Simulation summary

LDA run on Bi2 Mn1 S4 (space group P-1), Mn-site Al (site 2 of 2), 1 in 4 (remark: not the ground state; doubtful: the moment doesn't fit the electron count, so bands are partly filled on this k-mesh) finished: total magnetic moment per cell = 14.62 μ_B, largest single-site spin moment (m_max) = 4.612 μ_B
SevenNet-l3i5 (machine-learned potential) run on Ag2 Mg1 Se4 Sn1 (space group I-42m) finished: E_form = -0.49 eV atom⁻¹
HSE06 run on Mg2SiO4 (magnesium orthosilicate) (space group Cmc21), Mg-site Bi (4-fold site), 1 in 20 finished: calculated widest DOS gap near the Fermi level EF = 2.915 eV, calculated HOMO-LUMO gap = 1.937 eV, total magnetic moment per cell = 1 μ_B, largest single-site spin moment (m_max) = 0.103 μ_B; vs experiment: undoped Mg2SiO4 (forsterite, Pnma): band gap = 8.8 eV
r²SCAN run on F6 Fr2 Na1 Rh1 (space group Fm-3m) finished: lattice constant a = 8.864 Å
HSE06 run on BaSr2Ga2Si2 (space group Immm), (100) surface, 10.4 Å film finished: calculated Eg = 0.00 eV
GGA-PBEsol run on delafossite YCuO2 (space group R-3m), Cu-site Hg, 1 in 7 finished: substitution energy E_sub = 1.51 eV
GGA-PBEsol run on Ca1 O4 Sr1 Zn2 (space group Pmn21) finished: conduction-band effective mass = 0.32 m₀
BEEF-vdW run on MoNi3 (space group P63/mmc), (10-10) surface, 13.0 Å film finished: DOS within ~0.2 eV of EF = 0.986 states/eV per atom
rVV10 run on AlPS4 (aluminum thiophosphate) (space group C2/m), sheet, 1 layer finished: E_form = -0.61 eV atom⁻¹
HSE06 run on Ru2Co3Ni5 (space group P3m1) finished: DOS within ~0.4 eV of EF = 0.550 states/eV per atom, spin polarization near the Fermi level = -39.49 %, largest single-site spin moment (m_max) = 2.157 μ_B
HSE06 run on Ga5 La1 Rh1 (space group P4/mmm), neutral interstitial B atom, 28-atom cell, from the pure elements (remark: doubtful: it includes the strain energy of another functional's geometry) finished: E_form = 0.94 eV
HSE06 run on C3 Ge1 Si4 (space group Pmn21), C-site As (site 1 of 3), 1 in 12 (remark: doubtful: it includes the strain energy of another functional's geometry) finished: substitution energy E_sub = 2.57 eV
r²SCAN run on Ge2 Mg1 Rh2 Sr1 (space group P4mm) finished: lattice constant a = 4.099 Å, cell length c = 7.349 Å
PET-OMat-S (machine-learned potential) run on Br2 Cl4 Rb2 Ti1 (space group I4/mmm) finished: C44 = 5.65 GPa, VRH Poisson's ratio = 0.292, isotropic aggregate VP = 2.315 km/s, shear sound speed (polycrystalline) = 1.255 km/s, θD from elastic constants = 131.6 K
GGA-PBEsol run on L12 PtCu3, (311) surface, 4.4 Å film finished: DOS within ~0.2 eV of EF = 0.453 states/eV per atom
GGA-PBEsol run on B2 ScCo, Sc-site W, 1 in 16 (remark: doubtful: the moment doesn't fit the electron count, so bands are partly filled on this k-mesh) finished: calculated HOMO-LUMO gap = 0.000 eV
GGA-PBEsol run on Ca1 Cu2 O4 (space group I41/a) (remark: doubtful: two programs disagree under PBEsol) finished: calculated widest DOS gap near the Fermi level EF = 0.630 eV, calculated HOMO-LUMO gap = 0.630 eV
GGA-PBEsol run on Ag1 Cu1 Mg3 Y3 Zn1 (space group P-6), neutral Y vacancy, 27-atom cell, from the pure elements finished: E_form = 2.49 eV
r2SCAN+D3(BJ)-ATM run on Zr2Sn3S5Se5 (space group P3m1), Cl substituting for S (site 3 of 5), 1 in 15 (remark: doubtful: the moment doesn't fit the electron count, so bands are partly filled on this k-mesh) finished: calculated widest DOS gap near the Fermi level EF = 0.543 eV, calculated HOMO-LUMO gap = 0.000 eV
PBEsol+D3 run on Al6SbPAs4 (space group Cm) finished: harmonic average of the effective mass of holes over crystal directions = 0.244 m₀
BEEF-vdW run on In1 Nb4 Se4 Te4 (space group F-43m) finished: DOS within ~0.4 eV of EF = 0.632 states/eV per atom
SevenNet-l3i5 (machine-learned potential) run on Ba2 La1 Nb1 O6 (space group I4/m), neutral O vacancy (6-fold site), 40-atom cell, from the pure elements finished: E_form = 5.18 eV
GGA-PBEsol run on C1 Ge1 Si3 (space group R-3m), neutral Ge antisite on the Si site (site 1 of 3), 40-atom cell, from the pure elements finished: E_form = 0.16 eV
HSE06 run on Zr3O (space group R-3c), Pd substituting for Zr, 1 in 24 (remark: doubtful: it includes the strain energy of another functional's geometry) finished: substitution energy E_sub = 0.96 eV
r²SCAN run on In2 Ir2 Sr1 (space group I4/mmm), (100) surface, 9.0 Å film finished: surface energy per unit area = 1.07 J/m2
GLLB-SC run on ordered GaTe0.5S0.5 (space group C2/m), sheet, 1 layer finished: harmonic average of the effective mass of holes over crystal directions = 0.222 m₀
SCAN+rVV10 run on Mo2 Ta1 Ti2 (space group R-3m), (0001) surface, 4.6 Å film finished: DOS within ~0.2 eV of EF = 0.951 states/eV per atom
GGA-PBEsol run on Al1 S4 Sr1 V1 (space group P4/nbm) finished: volume per atom = 22.9 A^3/atom
r²SCAN run on Hf1 P2 Sb2 Zr3 (space group P3m1) finished: lowest q = 0 optical phonon frequency ν_opt (minus sign if imaginary) = 86.88 cm^-1
EAM (force field) run on Ta3Au (space group P4/mmm), (110) surface, 4.8 Å film finished: surface energy per unit area = 1.54 J/m2
r²SCAN run on Cd3Se2Te (space group Fdd2), As substituting for Se (site 2 of 3), 1 in 8 finished: lattice constant a = 8.879 Å, unit-cell parameter b = 26.78 Å, cell length c = 12.41 Å, average bond length at the dopant site (4 nearest neighbors) = 2.595 Å, lattice volume change on a per-atom basis = -0.326 %
vdW-DF3-opt2 run on AgAlSe2 (space group P42/m), (101) surface, 17.2 Å film (remark: doubtful: it includes the strain energy of another functional's geometry) finished: surface energy per unit area = 0.40 J/m2